## baddeleyite-type hafnium oxide, carbon–silicon defect pair (C_O–Si_Hf), O site surrounded by 3 Hf atoms averaging 2.08 Å away, m_tot(q = +3) = 1 μB, m_tot(q = +2) = 0 μB
HISS results
remark: it has rearranged away from the named sites; the host also self-traps holes; such values missed their lab check
vertical PL energy, valence band hole captured by the defect at q = +2: 1.70 eV
E_opt (vertical), hole photoionization to the valence band from charge +3: 4.81 eV

## otherwise clean InN(10-10), reaction CH3* + H* → CH4(g) (recombinative desorption) at two bonded surface atoms (In-CH3 and N-H), 1.61 nm² cell
transition-state theory on HSE06-D3(BJ)//r2SCAN+rVV10 results
remark: r2SCAN+rVV10 missed its lab check on barriers
base-10 logarithm of the barrier-crossing rate constant in s⁻¹ at 400 °C: -4.4
base-10 logarithm of the barrier-crossing rate constant in s⁻¹ at 550 °C: -1.2
base-10 logarithm of the barrier-crossing rate constant in s⁻¹ at 700 °C: 1.0

## reaction of ZrF₄(g) with 2 Si₂Cl₆(g) and 6 H₂(g) to give ZrSi₂(s), 2 SiF₂(g) and 12 HCl(g)
rev-vdW-DF2 results
remark: this method missed its lab check, putting depositions too far uphill
electronic contribution to the reaction energy: 11.25 eV
Gibbs free energy change at 200 °C for gaseous reactants and products each at 1 bar: 7.43 eV
Gibbs free energy change at 300 °C for gaseous reactants and products each at 1 bar: 6.66 eV
Gibbs free energy change at 400 °C for gaseous reactants and products each at 1 bar: 5.90 eV

## Ge(100)-(2×1) with one SH and one H on each dimer, all SH on the same side of the dimer row, etch step (*Ge)2(*GeH)Ge(SH) + H2O(g) → (*Ge)2(*GeH)Ge(OH) + H2S(g) (H2O replacing SH), initial geometry of the site Ge: Ge–S 2.26 Å, Ge–Ge 2.45, 2.46 and 2.50 Å, 1.28 nm² in-plane cell
rev-vdW-DF2//r2SCAN+rVV10 results
remark: r2SCAN+rVV10 missed its lab check on barriers
intrinsic activation energy (relative to the adsorbed reactant): 1.10 eV
transition-state energy vs. reactants at infinite separation: 0.71 eV
reverse barrier height referenced to the adsorbed products: 0.49 eV

## Si-Br bond scission by H₃PO₄ in the halogen-etched Si model cluster Si(SiH₃)₃-Br in water, with 3 extra explicit water molecules and 1 M etchant, via an associative route
PBE0-D3(BJ)/SMD//B3LYP-D4 results
remark: this method missed its lab check
free energy ΔG of the reaction intermediate referenced to infinitely separated reactants (adduct, 25 °C): 12.0 kJ/mol
relative Gibbs energy of TS2 (Si-Br cleavage and H transfer, 25 °C, separated reactants = 0): 17.7 kJ/mol

## gaseous MoMeCl3, name: trichloro(methyl)molybdenum
G0W0@ωB97X-D3(BJ)//ωB97X-D3(BJ) results
remark: not checked against measurements
vertical ionization energy from occupied level 7 (counted from the HOMO, degenerate levels as one): 12.7 eV
vertical ionization energy from occupied level 8 (counted from the HOMO, degenerate levels as one): 13.1 eV
vertical ionization energy from occupied level 9 (counted from the HOMO, degenerate levels as one): 13.6 eV
vertical ionization energy from occupied level 10 (counted from the HOMO, degenerate levels as one): 13.8 eV
vertical ionization energy from occupied level 11 (counted from the HOMO, degenerate levels as one): 14.9 eV
vertical ionization energy from occupied level 12 (counted from the HOMO, degenerate levels as one): 22.6 eV

## K-doped perovskite CaTiO₃ with 1 V_O (2 K_Ca per 8 f.u.), cell relaxed to zero stress, most favorable configuration found, in space group Pm, pseudocubic coordinate system with a ≤ b ≤ c
PBEsol results
remark: not checked against measurements; the perovskite cell's tilts and polarity may come from its cation order; the cell is polar, so this may be a frozen ferroelectric's response; includes local shifts around the defects
polarization estimated from nominal ionic charges: 14.3 μC cm⁻²

## orthorhombic antimony selenide (No. 62), lithium interstitial defect (Liᵢ)
DD-RSH-CAM results
remark: this charge state isn't settled
closest lithium–selenium distance, charge state -1: 2.43 Å

## second transition state in the aqueous cleavage of the Ge-H bond of GeH(GeH3)2-H (a cluster model of germanium) by NH2O⁻, 3 further explicit waters, etchant at 1 mol/L, associative path; at this point: Ge-H breaks and 2 H transfers
ωB97M-V/SMD//B3LYP-D4 results
WBI of the Ge–H bond to the leaving group: 0.18
charge of the central Ge in Knizia's intrinsic atomic orbital scheme: 0.48 e
IAO partial charge of the leaving hydrogen atom: -0.30 e

## gallium arsenide, arsenic–magnesium defect pair (As_Ga–Mg_Ga), charge +1, atom: As with 3 Ga at 2.42 to 2.43 Å and 1 Mg at 2.53 Å, 2.5 Å from the defect
r2SCAN ΔSCF results
remark: such values missed their lab check; one k-point can split like atoms by about 0.3 eV
As 3d core-level shift relative to the perfect crystal: -0.32 eV
As 3d initial-state CLS vs. defect-free bulk: -0.38 eV
final-state contribution to the As 3d core-level shift relative to the perfect crystal: 0.06 eV

## reaction Al(CH3CH(CH2)CH3)3* → Al(CH3CH(CH2)CH3)2* + CH3CH(CH2)CH3* on Al-terminated θ-CuAl2(001) precovered with 1.6 hfac per nm², 1.83 nm² cell, hfac: hexafluoroacetylacetonate
RPBE//rev-vdW-DF2 results
remark: the barrier may be far too high, as the top wasn't joined to the reactant; no saddle, as the path falls straight to the products
peak energy of the proposed reaction pathway with respect to the gaseous reactant: 2.67 eV

## wurtzite-type AlN with indium substituted on 4.17% and lanthanum on 4.17% of the cation sites, no applied stress, one quasirandom Al₄₄In₂La₂N₄₈ supercell, single-domain homogeneous reversal by way of the h-BN-type structure
r2SCAN+rVV10 results
remark: this method missed its lab check; real films switch at far lower fields
intrinsic coercive field for forward switching, from the steepest slope of the energy path: 33.3 MV/cm
intrinsic coercive field from the maximum slope of the switching path, backward: 33.0 MV/cm

## bare Pd(111), surface Pd atom (bonded to 9 Pd, and to Al of the adsorbate; level with the adsorbate-free surface's top heavy atom; one of 3 alike) beside reacted AlEt3 (split into C2H5Al (on Pd) and 2 × C2H5 (on Pd)), coverage 0.95 per nm²
r2SCAN on r2SCAN+rVV10 geometries results
remark: other products may be lower
Bader effective charge of palladium in the ground state: -0.40 e
Bader charge of Pd with the core hole (hole charge included): -0.13 e
spread of initial-state Pd 3d5/2 binding-energy shifts over like sites (maximum minus minimum): 0.07 eV

## N_O defect near the interface between amorphous SiO₂ and the amorphous InGaZnO₄ beneath it, site in the amorphous SiO₂ film, 0.3 Å off interface 1, bonds to 1 indium, 1 silicon and 1 zinc
HSE06 results
remark: one site in one model; a metastable level; a nearby site is lower; a lower state of another sort isn't counted; includes a wider rearrangement of the stack; not converged with the cell's size; an unsure charge correction; its depth differs with its charge; this method missed its lab check
trap energy E_T − E_V for the +5/+4 transition, with respect to the a-InGaZnO₄ valence band: 2.29 eV
(+5/+4) charge transition level below the CBM of amorphous InGaZnO₄: 0.33 eV
trap energy E_T − E_V for the +5/+4 transition, with respect to the a-SiO₂ valence band: 2.69 eV
(+5/+4) charge transition level below the CBM of amorphous SiO₂: 4.78 eV
trap energy E_T − E_V for the +4/+3 transition, with respect to the a-InGaZnO₄ valence band: 1.60 eV
(+4/+3) charge transition level below the CBM of amorphous InGaZnO₄: 1.03 eV

## hafnium carbide (No. 225), rhodium diffusion via vacancies, substitutional on the Hf site, paired with a Hf vacancy, chemical potentials limited by the elemental phases or spontaneous vacancy formation, competing compounds neglected
r2SCAN results
remark: this method missed its lab check; a lower path may be missing; diffusion in real samples may be far faster
Q with thermal equilibrium vacancies (Hf-rich limit): 11.71 eV
Q with thermal equilibrium vacancies (C-rich limit): 10.27 eV

## clean (010) facet of β-Ga₂O₃, reaction GaCl3(PEt3)* + PEt3(g) → GaCl3(PEt3)2* at a top Ga atom (originally bonded to 3 O), 1.37 nm^2 surface supercell
HSE06-D3(BJ)//r2SCAN+rVV10 results
remark: not checked against measurements; a state may be metastable; crowded by its periodic images; the surface is metastable, as it has a lower form
ΔE of ligand uptake: -0.61 eV

## neutral Ta–O bond hydrolysis in TaO(OH)₂–OTaO(OH)₂ (Ta₂O₅ cluster model) in water, hydrolyzed in pure water, 6 more waters included explicitly
PBE0-D3(BJ)/SMD//B3LYP-D4 results
remark: this method missed its lab check; the change with temperature is unreliable; the metal has fewer neighbors than in many solids, so may react far more easily than its film; the metal may hold too few waters; ωB97M-V's barriers on metals are below measured ones; forms with a further bridge, which can be much lower, were left out
log10 of the per-bond transition state theory rate in s⁻¹ at 80 °C in pure H2O: 3.5
log10 of the per-bond transition state theory rate in s⁻¹ at 160 °C in pure H2O: 5.1

## *H₂O → *OH + *H on CH₃*-precovered Ru(0001), 6.9 CH₃* nm⁻², cell cross-section 1.02 nm^2
rev-vdW-DF2 results
d(O–H) at the transition state for the bond being cleaved: 1.42 Å
modulus of the imaginary harmonic frequency of the transition structure on a rigid slab: 1141 cm^-1
net charge on the adsorbate at the saddle point (Bader partitioning): -0.39 e
zero-point vibrational energy correction to the forward reaction barrier: -0.20 eV

## H interstitial in 1:1:1 (In:Ga:Mg) amorphous In-Ga-Mg oxide, 154-atom supercell, sample 3
HISS + transition-state theory with r2SCAN prefactors results
remark: a learned potential made the glass; the activation energy is too high, to judge by measurements on In-Ga-Zn oxides
effective activation energy of defect diffusion, charge state +1, 100 to 400 °C: 1.55 eV
log10 D_0 (cm²/s), q = +1, 100–400 °C: -0.9

## interstitial Ga in amorphous Ta₅₀Si₂₀N₃₀, geometry-optimized from the largest cavities, site average
PBEsol on r2SCAN geometries results
remark: the same calculation in r2SCAN missed its lab check; a learned potential made the glass; single hops understate the barrier to diffusion
energy barrier of the most facile single hop: 1.29 eV
E_sol at the saddle point of the easiest hop, referenced to bulk Ga: 2.01 eV

## bixbyite In2O3 (Ia-3), Hf on In's site next to Mg on In's site, charge +1, spin 1/2, on the In site with 6 O at a mean 2.18 Å and the In site with 6 O at a mean 2.19 Å, about C1 symmetry, nucleus: In with 6 O at 2.12 to 2.32 Å, 4.82 Å from the atom with the most spin
r2SCAN on HSE06 geometries results
remark: the isotropic part lacks core polarization
isotropic part of the ¹¹⁵In hyperfine interaction: -80.6 MHz
¹¹⁵In dipolar hyperfine coupling T (A∥ = A_iso + 2T): 2.01 MHz

## tantalum carbide (No. 225), sheared along [112̄] on (111), cell otherwise free to relax
PBEsol results
remark: the same calculation in r2SCAN missed its lab check; in r2SCAN an instability sets in before the peak
theoretical shear strength at the first true-stress peak: 61.0 GPa

## monoclinic zirconia (No. 14), magnesium–vacancy defect pair (Mg_Zr–Va_O), charge -1, spin 1/2, on the O site with 3 Zr at a mean 2.09 Å, about C1 symmetry, nucleus: O with 3 Zr at 2.09 to 2.24 Å and 1 Mg at 2.36 Å, 4.46 Å from the atom with the most spin
HSE06 results
¹⁷O hyperfine coupling (A_xx + A_yy + A_zz)/3: -8.82 MHz
anisotropic part b of the ¹⁷O hyperfine interaction (A∥ = a_iso + 2b): -3.87 MHz
¹⁷O quadrupole coupling constant: 1.34 MHz
EFG asymmetry parameter η: 0.40
integrated spin magnetization in the atom's Voronoi volume: 0.047 electrons
s-orbital spin population in the atom's PAW sphere: 0.001 electrons

## AlI₃ on Al/Ni-terminated NiAl(110) with preadsorbed acac (2.4 nm⁻²), 1.64 nm² cell, acac: acetylacetonate
r2SCAN+rVV10//rev-vdW-DF2 results
remark: the same calculation in rev-vdW-DF2 missed its lab check on clean surfaces; it may split as it lands
adsorption energy E_ads (negative = bound): -1.73 eV